DFT results

1. CrSeSO8 [Cm]: HSE06+D3(BJ) net magnetic moment μ 0.18 μ_B/atom
2. CuCo2Sn2 [#51]: optB88-vdW net magnetic moment μ 0.10 μ_B/atom
3. MnCoSb3 [#65], lattice fixed to that of MnCoBi3: optPBE-vdW net magnetic moment μ 0.68 μ_B/atom
4. V4Zn2O9 [#1]: r2SCAN net magnetic moment μ 0.40 μ_B/atom
5. Pd6NiBi [#123]: LDA net magnetic moment μ 0.11 μ_B/atom
6. Pb2FeTaO6 [#123], (110) plane strained biaxially by -3.6%, remaining dimensions unchanged: PBEsol (remark: not the ground state) net magnetic moment μ 0.25 μ_B/atom
7. tetragonal spinel ZnV2O4: WC net magnetic moment μ 0.00 μ_B/atom
8. FeSn2TaO8 [#71]: HSEsol (remark: not the ground state) net magnetic moment μ 0.42 μ_B/atom
9. K4NiO4 [#12], lattice fixed to that of Rb4NiO4: HSE06 net magnetic moment μ 0.22 μ_B/atom
10. MnAg3Se4 [#121], AFM, alternating (001) planes: EV93 net magnetic moment μ 0.00 μ_B/atom
11. CrPt2 [#8]: PBEsol (remark: doubtful) net magnetic moment μ 0.08 μ_B/atom
12. CuAgBiF8 [Cm], -0.75% uniaxial strain along [100]: HSE06 net magnetic moment μ 0.09 μ_B/atom
13. UMn4Al8 [#139]: LDA net magnetic moment μ 0.10 μ_B/atom
14. Pr2Zr2O5S2 [I4/mmm], at 10 GPa: PBEsol net magnetic moment μ 0.36 μ_B/atom
15. MoCoSi [#216]: PBEsol+SOC net magnetic moment μ 0.19 μ_B/atom
16. CoPt6Pd5 [#65], lattice fixed to that of CoPt6Ni5: r2SCAN net magnetic moment μ 0.33 μ_B/atom
17. Hf2SnV2Te10 [#164]: r2SCAN+rVV10 net magnetic moment μ 0.19 μ_B/atom
18. Fe2Pt [#164]: r2SCAN net magnetic moment μ 2.21 μ_B/atom
19. RuAgF6 [#148], ε_[0001] = -2.4%, uniaxial: r2SCAN net magnetic moment μ 0.38 μ_B/atom
20. U3O8 [#65], biaxial ε_∥ = +1.5%, (010) plane: HSE06 net magnetic moment μ 0.18 μ_B/atom
21. Mg2GdAu [#139]: HSEsol net magnetic moment μ 0.00 μ_B/atom
22. C4H12Br2CuN20 [#104]: HSE06+D3(BJ) net magnetic moment μ 0.03 μ_B/atom
23. NpN [Fm-3m]: PBEsol net magnetic moment μ 1.40 μ_B/atom; vs experiment: saturation moment per atom 0.7 μB (NaCl type)
24. BaCaRuGaO6 [#216]: MVS (remark: not the ground state) net magnetic moment μ 0.30 μ_B/atom
25. Ca2MnSbO6 [#12]: PBEsol+SOC (remark: not the ground state) net magnetic moment μ 0.40 μ_B/atom
26. CrPt6Bi [#123]: HLE17 net magnetic moment μ 0.54 μ_B/atom
27. MnFe3PtNi3 [Imm2], +1% biaxial strain in the (001) plane: PBEsol net magnetic moment μ 1.58 μ_B/atom
28. SbNi2GaO6 [#146]: vdW-DF-cx+U net magnetic moment μ 0.00 μ_B/atom
29. HfFe2 [#227], lattice fixed to that of HfMo2: WC net magnetic moment μ 1.25 μ_B/atom; vs experiment: unstrained HfFe2 (MgCu2 type, Fd-3m): saturation moment per atom 0.973 μB
30. Mn2Co2Al7 [C2/m], +1% biaxial strain in the (001) plane: r2SCAN net magnetic moment μ 0.61 μ_B/atom
31. TaVGe [#189]: LDA net magnetic moment μ 0.23 μ_B/atom
32. Ru6Zn5Sn [#65], lattice fixed to that of Ru6Al5Sn: PBEsol net magnetic moment μ 0.16 μ_B/atom